Simulation summary

InGa3AlN5 [Imm2] by TASK → theoretical band gap 2.20 eV
Cd3HgS2Se2 [R3m] by PET-MAD-S 1.6 (machine-learned potential) (remark: without LO-TO splitting) → highest zone-center phonon 280 cm-1
YNi3Au2 [P6/mmm] by r2SCAN → lowest optical phonon at the zone centre (negative if imaginary) -40.47 cm⁻¹
Nb11Os [Immm], at 3 GPa by PBEsol → density of states within about 0.4 eV of the Fermi level 1.059 states/eV per atom
Hf2NbTe6 [P-31m] by SCAN (remark: doubtful: it includes the strain energy of another functional's geometry) → formation energy -0.69 eV/atom
ZrSi3CGe3 [Amm2] by HSE06 (remark: doubtful) → density of states within about 0.2 eV of the Fermi level 0.335 states/eV per atom
In3BPSb3 [R3m] by PET-OMat-S (machine-learned potential) → elastic constant C44 20.59 GPa, Poisson's ratio (Hill average) 0.307, Vickers hardness (empirical estimate) 3.229 GPa, longitudinal speed of sound in a polycrystal 3.794 km/s, transverse speed of sound in a polycrystal 2.000 km/s, elastic Debye temperature 216.3 K
Ag2SiS2Te [Imm2] by r2SCAN → volume 24.4 Å³/atom
Ta2RhAl3 [P6_3/mmc] by mBEEF → volume 14.9 Å³/atom
CsCl2 [C2/m] by r2SCAN → lowest optical phonon at the zone centre (negative if imaginary) 21.38 cm⁻¹, mean electronic relative permittivity 2.965, long-wavelength refractive index (mean over directions) 1.722
L21 ZrPd2Al, +3% biaxial strain in the (001) plane by MACE-MPA-0 (machine-learned potential) → energy relative to the unstrained cell 5.125 meV/atom, mean in-plane stress, positive in tension 2.063 GPa
HfPt3S8 [P-3m1] by rVV10 → volume 20.1 Å³/atom
AlLa2Y [P4/mmm], on the lattice of MgLa2Y by HSE06 → lowest optical phonon at the zone centre (negative if imaginary) -33.87 cm⁻¹
ScAlSi2O7 [C2] by r2SCAN+rVV10 → hole mass (harmonic mean over directions) 2.439 m_e
BaAgGa3 [I4mm], +2.4% biaxial strain in the (001) plane, other dimensions held by OFR2 → density of states within about 0.2 eV of the Fermi level 0.433 states/eV per atom, energy relative to the unstrained cell 8.717 meV/atom, mean in-plane stress, positive in tension 2.662 GPa
In3PAs2 [P3m1], on the lattice of In3PSb2 by r2SCAN → mean distance to the nearest neighbour 2.728 Å, mean distance from the As site to its 4 nearest neighbours 2.764 Å
SrCaCdAsSb [Cmc21], +2% uniaxial strain along [100] by MACE-MPA-0 (machine-learned potential) → volume 29.7 Å³/atom
RbNaAg4Au2S4 [C2/m] by HSE12 → volume 29.2 Å³/atom
BaSrCaAs2 [Cmc2_1] by PET-OMAD-S+D3(BJ) (machine-learned potential) (remark: doubtful: it relaxed to a cell whose proportions differ from the given one's by over 8%) → volume 30.4 Å³/atom
NiAu3 [P4/mmm] by OFR2 (remark: doubtful) → mean Fermi velocity 4.313 10⁵ m/s
L12-ordered Fe3Pt, -1.2% biaxial strain in the (110) plane by PBEsol (remark: without LO-TO splitting) → highest zone-center phonon 301 cm-1
Cu3VS3Se [R3m] by r2SCAN+SOC → formation energy -0.70 eV/atom
Sr2Au [Fm-3m] by HSE06 → lowest optical phonon at the zone centre (negative if imaginary) 77.35 cm⁻¹
AgNi7 [P4/mmm] by PBEsol → bulk modulus 206 GPa